{"compound": "monoclinic Rb4Tl4CaO5", "space_group": "C2/m", "method": "an optimally tuned hybrid (PBE-based, with a spin-orbit correction)", "computed excess of the least direct gap over the band gap, by the optimally tuned hybrid [eV]": 0.19}
{"compound": "Cs4Cd2Br3Cl5", "space_group": "Pm", "method": "an optimally tuned hybrid (PBE-based, with a spin-orbit correction)", "computed excess of the least direct gap over the band gap, by the optimally tuned hybrid [eV]": 0.00}
{"compound": "matteuccite (NaHSO4·H2O)", "method": "an optimally tuned hybrid (PBE-based)", "computed excess of the least direct gap over the band gap, by the optimally tuned hybrid [eV]": 0.00, "tuned share of exact exchange at short range [%]": 44.2, "spread of the Wannier function that it's tuned on [Å²]": 3.00}
{"compound": "B1 CsH", "method": "an optimally tuned hybrid (PBE-based, with a spin-orbit correction)", "computed excess of the least direct gap over the band gap, by the optimally tuned hybrid [eV]": 0.00}